Simulation summary

Q: What does transition-state theory on r2SCAN+rVV10 give for the reaction Mo(PhEt)2 → C16H19Mo* + H* (by C-H scission; Mo(PhEt)2 = bis(ethylbenzene)molybdenum) at a full inhibitor layer of pyridine (bound by pyridine → C5H4N* + ½ H2; 4.6 per nm²), less one molecule per cell, on bare (110) face of molybdenum (1.54 nm² periodic slab, gas held at 10 Pa) (remark: not checked against measurements; a spectator ligand has slipped on or left its metal; with estimated vibrations)?
A: The Arrhenius activation energy at 250 °C, relative to the adsorbed state is 1.54 eV, the log10(ν / s⁻¹) of the reaction out of the adsorbed state at 250 °C is 12.5, the log10[k(250 °C)/s⁻¹] for the adsorbed precursor state reacting is -2.4 and the log10(k_rev/s⁻¹) at 250 °C is 1.0.

Q: What does HSE06 give for B at the Mg position (B_Mg) in MgO (most stable configuration of each charge state) (remark: not checked against measurements)?
A: The formation enthalpy change ΔHf of the defect (q = -1, EF = E_VBM) at -1.5% hydrostatic volumetric strain is 167 meV, the formation enthalpy change ΔHf of the defect (q = -1, EF = E_VBM) at +1.5% hydrostatic volumetric strain is -170 meV, the strain-induced change in formation energy of the defect in charge state -1 with the Fermi level at the valence band maximum, most favourable orientation, (001) biaxial strain of -2% is 142 meV, the strain-induced change in formation energy of the defect in charge state -1 with the Fermi level at the valence band maximum, most favourable orientation, (001) biaxial strain of +2% is -547 meV, the change in defect formation energy at -1% strain under uniaxial stress along [110] for charge state -1, most favorable orientation, Fermi level at the VBM is 12 meV and the change in defect formation energy at +1% strain under uniaxial stress along [110] for charge state -1, most favorable orientation, Fermi level at the VBM is -171 meV.

Task: estimate the r2SCAN+rVV10//rev-vdW-DF2 result for *CH3Cl → *CH3 + *Cl on Al3Ta(110) (Al-terminated) (remark: the same calculation in rev-vdW-DF2 missed its lab check).
Answer: activation energy from the adsorbed reactant 0.64 eV and saddle-point energy with respect to the gaseous reactant 0.27 eV

Task: estimate the ωB97M-V/C-PCM//B3LYP-D4 result for the aqueous oxidation of the Si-Si bond of Si(OSiH3)(SiH3)2-SiH3 (a cluster model of silicon under its native oxide) by peracetic acid (3 more waters included explicitly, 1 mol dm⁻³ etchant, oxidation proceeds stepwise) (remark: this method missed its lab check).
Answer: ΔG‡(25 °C, largest rise from reactants or any earlier minimum) 115.3 kJ mol⁻¹ and log10 of the Eyring rate constant per bond (s⁻¹) at 25 °C and 1 M etchant -7.4

Task: estimate the PBEsol ΔSCF on r2SCAN+rVV10 geometries result for an N atom (bonded to C and N, and to Al of the surface) of intact adsorbed 1,2,4-triazole on amorphous Al2O3 surface with OH at an areal density of 7.2 nm⁻² (adsorbed at an areal density of 0.90/nm²) (remark: one small patch, and a learned potential made the glass; the surface is metastable, as it has a lower form).
Answer: N 1s binding energy (referenced to the vacuum level of the adsorbate-free surface, calibrated to one measured line) 406.11 eV

Q: What does r2SCAN give for an O atom (bonded to 2 In and 1 Zn at 1.95 to 2.11 Å) in amorphous In-Zn oxide (In:Zn = 2:1) (defect-free, quenched sample 2) (remark: such values missed their lab check; a learned potential made the glass)?
A: The ¹⁷O QCC (C_Q) is 4.33 MHz and the ηQ is 0.48.

Q: What does ωB97M-V/C-PCM//B3LYP-D4 with no outer waters give for the reaction of [Ru(H2O)6]²⁺ with SO4²⁻ in water to give [Ru(SO4)(H2O)5] and H2O (ligand, in any protonation state: sulfate) (remark: the same calculation in ωB97M-V/SMD missed its lab check; a structure keeps a stray imaginary mode)?
A: The log10 of the stability constant at 25 °C is 17.7.

Q: What does PBEsol give for monoclinic HfO2, space group P21/c, anion-doped with nitrogen (9.38% of anion sites) and containing 4.69% compensating oxygen vacancies (fully relaxed Hf32O55N6 supercell) (remark: not checked against measurements)?
A: The short lattice constant of the pseudocubic cell is 5.109 Å, the intermediate axis length of the pseudocubic unit cell is 5.152 Å and the longest pseudocubic lattice parameter is 5.267 Å.

Q: What does ωB97M-V//ωB97X-D3(BJ) give for gaseous MoCp2Br2 (name: dibromobis(cyclopentadienyl)molybdenum) (remark: not checked against measurements)?
A: The ionization energy without geometry relaxation is 6.90 eV, the adiabatic ionization potential is 6.72 eV, the vertical electron affinity (VEA) is 0.37 eV, the adiabatic electron affinity (optimised anion fragmented but still loosely held together) is 1.87 eV and the vertical detachment energy (VDE) of the anion as a loosely bound fragment complex is 3.38 eV.

Task: estimate the scalar-relativistic PBE0 result for the isolated neutral P–Br diatomic system (vs. Ecm, classical scattering on the repulsive part of V(r), lowest state found) (remark: not checked against measurements).
Answer: momentum-transport cross section for collisions at 100 eV 3.75 Å², momentum-transport cross section for collisions at 300 eV 2.14 Å², momentum-transport cross section for collisions at 1000 eV 1.05 Å² and momentum-transport cross section for collisions at 3000 eV 0.490 Å²

Task: estimate the r2SCAN result for Hg on Si's site in 4H-SiC (P63mc) (on the hexagonal site of Si, net spin 3 μB at charge +1 and 2 μB at charge 0) (remark: such barriers missed their lab check, and real ones can be far lower).
Answer: classical hole-capture energy barrier from the crossing of the configuration-coordinate curves, initial charge 0 0.00 eV and hole capture barrier from Marcus theory (initial charge state 0) 0.00 eV

Task: estimate the rev-vdW-DF2 result for Li_ad on free-standing ML 2H-WS2 (remark: depends on the cell's size; not checked against measurements).
Answer: binding energy of the free neutral atom to the sheet (positive if bound) 1.45 eV

Task: estimate the ωB97M-V//ωB97X-D3(BJ) result for gaseous C2F4 (name: tetrafluoroethylene) (remark: not checked against measurements; spin-contaminated; the ion is at best metastable).
Answer: VDE (anion) 1.90 eV

Task: estimate the r2SCAN + transition-state theory with r2SCAN vibrations result for interstitial Zr in Zr2Si (I4/mcm) (remark: this method missed its lab check on diffusion in compounds).
Answer: log10 Dd ∥ c (defect diffusivity in cm²/s, T = 300 °C) -5.3

Task: estimate the harmonic transition-state theory on optB88-vdW//rev-vdW-DF2 result for the reaction Ti(N(CH3)2)2(NH2)Cl* → Ti(N(CH3)2)2(NH2)* + Cl* on N/Ti-terminated TiN(100) (remark: the same calculation in rev-vdW-DF2 missed its lab check on barriers).
Answer: log10(kf/s⁻¹) at 200 °C 3.8, log10(kf/s⁻¹) at 300 °C 5.7 and log10(kf/s⁻¹) at 400 °C 7.1

Task: estimate the rev-vdW-DF2 result for CH2NCH adsorbed on the Ir(111) surface.
Answer: net Bader charge of the adsorbate -0.19 e, change in work function due to adsorption of one adsorbate per 1.03 nm² -1.00 eV and highest harmonic vibrational frequency of the adsorbate 3144 1/cm

Q: What does r2SCAN + Boltzmann transport with a constant mean free path give for tetragonal SrNi2Sb2 (#139) (r2SCAN-relaxed structure) (remark: this method missed its lab check)?
A: The ordinary Hall effect (OHE) coefficient in a weak a-axis magnetic field at 295 K (negative for electrons) is 2.16 ×10⁻¹⁰ m³/C, the low-field ordinary Hall coeff. (295 K, B ∥ c, n-type negative) is -0.241 ×10⁻¹⁰ m³/C and the orientation-averaged normal Hall coefficient at 295 K (low field, negative for n-type conduction) is 1.36 ×10⁻¹⁰ m³/C.

Task: estimate the RPBE//r2SCAN+rVV10 result for the removal of one surface atom as Al(g) on H-adsorbed Al(100) (θ = 9.4 H/nm², initially adsorbate-free surface) (surface unit cell of 1.27 nm²) (remark: not checked against measurements; an upper bound).
Answer: E_removal (easiest site found, any ligands from the surface) 3.71 eV

Q: What does r2SCAN on r2SCAN+rVV10 geometries give for a C atom (in C4H15HfN4; bonded to 3 H and N; one of 4 alike) of the adsorbed product of the step N-Hf(NMe2)3* + N2H4 → N-Hf(NMe2)2(NHNH2)* + HNMe2 (earlier: Hf(NMe2)4 binds at N-H and loses NMe2 as HNMe2) on β-Si3N4(0001) with 6.0 NH2 and 6.0 NH per nm² (coverage 0.67 per nm²) (remark: the product may have lower forms)?
A: The atoms-in-molecules (AIM) charge on C in the ground state is 0.36 e, the Bader charge of C with the core hole (hole charge included) is -0.76 e, the adsorbate's uptake of Bader electrons in response to core ionisation (overstates the charge transfer) is 0.11 and the spread of initial-state C 1s binding-energy shifts over like sites (maximum minus minimum) is 0.31 eV.

Task: estimate the r2SCAN result for wurtzite AlN with B on 8.33% of the cation sites ((0001) film at -3% biaxial strain, one quasi-random Al44B4N48 cell) (remark: the same calculation in r2SCAN+rVV10 missed its lab check).
Answer: high-frequency dielectric constant perpendicular to the c axis 4.18 and high-frequency dielectric constant parallel to the c axis 4.47

Task: estimate the rev-vdW-DF2 result for Si in place of one Ru atom 1.3 Å below the Al-terminated RuAl(100) surface (remark: this method missed its lab check on pure metals).
Answer: reaction energy ΔE for host + Si(s) → Si-substituted host + Ru(s) 1.39 eV and impurity segregation energy, E(this site) − E(same site type 4.3 Å deep) 0.70 eV

Q: What does r2SCAN with semicore states give for an O atom (bonded to 2 In and 2 Zn at 1.89 to 2.21 Å) in amorphous InGaZnO4 of low density (5.53 g/cm³) (defect-free, quenched sample 5) (remark: such values missed their lab check; a learned potential made the glass)?
A: The ¹⁷O QCC (C_Q) is 1.69 MHz.

Task: estimate the r2SCAN+rVV10//rev-vdW-DF2 result for O2(ads) → 2 O(ads) on mixed-terminated (Co/Si) CoSi(100) (remark: the same calculation in rev-vdW-DF2 missed its lab check; it probably has a faster way to split; the slab's lower magnetic state isn't used).
Answer: activation energy from the adsorbed reactant 0.22 eV and saddle-point energy with respect to the gaseous reactant -2.06 eV

Task: estimate the ωB97M-V/C-PCM//B3LYP-D4 result for the oxidation of the Ge–Si bond in the SiGe cluster model Ge(SiH3)2(OH)-SiH3 by HO2⁻ in water (alternative path (not the lowest found) via multi-step oxidation, 3 extra explicit waters, 1 M etchant) (remark: this method missed its lab check; ωB97M-V's barriers for Ge and SiGe are far above those from measured etch rates).
Answer: ΔG‡(25 °C, largest rise from reactants or any earlier minimum) 25.8 kJ mol⁻¹